First-principles data

- LaNi₂In intermetallic (No. 166), (101̄0) face, 7.7 Å thin film: BLYP E_vac − EF 2.31 eV
- InAl₂NAs₂ (112̄0) surface (No. 156), 7.7 Å thin film: hybrid DFT (HSE06) calculated E_gap 1.66 eV
- La₃Cu intermetallic (No. 62), K substituting for La (15-fold site), sublattice concentration 1/24: hybrid DFT (HSE06) near-Fermi-level density of states (DOS, window half-width ≈ 0.4 eV) 0.988 states/eV per atom
- TiTa4Nb5 (P4/mmm), (101) surface, 9.6 Å film: DFT (r2SCAN) (remark: doubtful) near-Fermi-level density of states (DOS, window half-width ≈ 0.2 eV) 1.140 states/eV per atom
- RbPS₃ (No. 71), Sn substituting for P, sublattice concentration 1/8: DFT (PBEsol) energy of substitution 1.36 eV
- magnesium vanadium iodide MgVI₄, neutral vacant I site (next to 1 Mg and 2 V) in a sheet, 36 atoms/cell: DFT (PBEsol) (remark: doubtful) calculated largest Eg near the Fermi energy 0.705 eV
- magnesium iridium phosphide MgIrP (No. 62), (100) face, 6.4 Å thin film: r2SCAN+SOC E_vac − EF 4.37 eV
- CaMg₄Pd₂ intermetallic (No. 136), (001) face, 4.4 Å thin film: MACE-MPA-0 (machine-learned potential) γ_surf 0.80 J/m2
- hafnium zirconium silicide HfZr₃Si₈ (No. 8): DFT (r2SCAN) near-Fermi-level density of states (DOS, window half-width ≈ 0.4 eV) 0.268 states/eV per atom, Voigt–Reuss–Hill shear modulus 99.35 GPa, isotropic Young's modulus in the Voigt–Reuss–Hill (VRH) scheme 237.8 GPa, enthalpy of mixing ΔH_mix from the Cmcm end members HfSi₂ and ZrSi₂ -0.021 meV atom⁻¹, Poisson's ratio (Hill) 0.197, longitudinal sound velocity vl (polycrystalline) 6.831 km s⁻¹
- Cs2CaCl2I2 (I4/mmm), (100) surface, 5.4 Å film: HSE03 E_vac − E_CBM 1.45 eV
- hafnium chromium nitride Hf₂CrN₃ (No. 71), (001) face, 18.4 Å thin film: HSEsol magnetic moment 0.52 μ_B/atom
- Sc₃CoAu₂ intermetallic (No. 123), Zn substituting for Au, Zn doping level: 25%: N12 (remark: doubtful) cell spin magnetic moment 0.809 Bohr magnetons